r2SCAN meta-GGA run on La3ScAl8 (space group P3m1) finished: density of states at the Fermi level = 0.64 per eV per atom
r2SCAN meta-GGA run on tetragonal Ba3ZrRuO7 (space group I4mm) finished: density of states at the Fermi level = 0.14 per eV per atom
r2SCAN meta-GGA run on CaAg6In6 (space group Immm) finished: density of states at the Fermi level = 0.33 per eV per atom
r2SCAN meta-GGA run on tetragonal Y3PdGa12 (space group P4/mmm) finished: density of states at the Fermi level = 0.35 per eV per atom
r2SCAN meta-GGA run on monoclinic FeRhSe4 (space group P21/c) finished: density of states at the Fermi level = 0.25 per eV per atom
r2SCAN meta-GGA run on orthorhombic Y5AsS4 (space group Immm) finished: density of states at the Fermi level = 0.41 per eV per atom
r2SCAN meta-GGA run on monoclinic V5Al8 (space group Cm) finished: density of states at the Fermi level = 0.42 per eV per atom
r2SCAN meta-GGA run on CaMg3 (space group P63/mmc) finished: density of states at the Fermi level = 0.51 per eV per atom
r2SCAN meta-GGA run on Ta4W3Rh (space group Pmmm) finished: density of states at the Fermi level = 0.55 per eV per atom
r2SCAN meta-GGA run on CrFe2Ni6 (space group Fmmm) finished: density of states at the Fermi level = 0.74 per eV per atom
r2SCAN meta-GGA run on trigonal ordered Ba0.5Ca0.5CuSi (space group P-3m1) finished: density of states at the Fermi level = 0.69 per eV per atom
r2SCAN meta-GGA run on orthorhombic Sm3Tl5 (space group Cmcm) finished: density of states at the Fermi level = 0.50 per eV per atom
r2SCAN meta-GGA run on orthorhombic MgCo2Sn2 (space group Pmmn) finished: density of states at the Fermi level = 0.55 per eV per atom
r2SCAN meta-GGA run on orthorhombic ZrMn2Al10 (space group Cmcm) finished: density of states at the Fermi level = 0.48 per eV per atom
r2SCAN meta-GGA run on monoclinic Ti4Au2Ga5 (space group P2/m) finished: density of states at the Fermi level = 0.44 per eV per atom
r2SCAN meta-GGA run on tetragonal Ni9SbAs2 (space group P4/mmm) finished: density of states at the Fermi level = 0.82 per eV per atom
r2SCAN meta-GGA run on tetragonal MgFePt6 (space group P4/mmm) finished: density of states at the Fermi level = 0.75 per eV per atom
r2SCAN+U run on orthorhombic Ba2LaTi3O9 (space group Cmmm) finished: density of states at the Fermi level = 0.15 per eV per atom
r2SCAN meta-GGA run on Ir5GaAl4 (space group P4/mmm) finished: density of states at the Fermi level = 0.21 per eV per atom
r2SCAN meta-GGA run on orthorhombic ScAg2 (space group Cmcm) finished: density of states at the Fermi level = 0.51 per eV per atom
r2SCAN meta-GGA run on tetragonal Nb2CrPt9 (space group P4/mmm) finished: density of states at the Fermi level = 0.28 per eV per atom
r2SCAN meta-GGA run on tetragonal AgZnGa (space group I4mm) finished: density of states at the Fermi level = 0.22 per eV per atom
r2SCAN meta-GGA run on monoclinic Ti2V4As3N3 (space group C2/c) finished: density of states at the Fermi level = 0.42 per eV per atom
r2SCAN meta-GGA run on trigonal RhRuNbO6 (space group P-31c) finished: density of states at the Fermi level = 0.30 per eV per atom
r2SCAN+rVV10 run on rhombohedral Cs3Pu3SbSe8 (space group R-3m) finished: density of states at the Fermi level = 0.65 per eV per atom
r2SCAN meta-GGA run on monoclinic Mo6Fe3PtN2 (space group P21) finished: density of states at the Fermi level = 0.54 per eV per atom
r2SCAN meta-GGA run on monoclinic IrAg2Ga8 (space group C2/m) finished: density of states at the Fermi level = 0.24 per eV per atom
r2SCAN meta-GGA run on hexagonal ordered TiPdIn0.5Ga0.5 (space group P-6m2) finished: density of states at the Fermi level = 0.56 per eV per atom
r2SCAN meta-GGA run on hexagonal Am (space group P63/mmc) finished: density of states at the Fermi level = 1.02 per eV per atom
r2SCAN meta-GGA run on MgAg4Al (space group Amm2) finished: density of states at the Fermi level = 0.28 per eV per atom
r2SCAN meta-GGA run on orthorhombic ScMgPt2 (space group Cmmm) finished: density of states at the Fermi level = 0.42 per eV per atom
r2SCAN meta-GGA run on Ti3V3C (space group Fd-3m) finished: density of states at the Fermi level = 0.98 per eV per atom